Simulation summary

substitutional S on Ni sites at the (110) twin boundary of MnP-type NiSi, 1 solute atom per 0.68 nm² by PBEsol (remark: not checked against measurements) -> E_seg at the most stable segregation site, relative to a substitutional site in bulk NiSi (negative if bound) -0.62 eV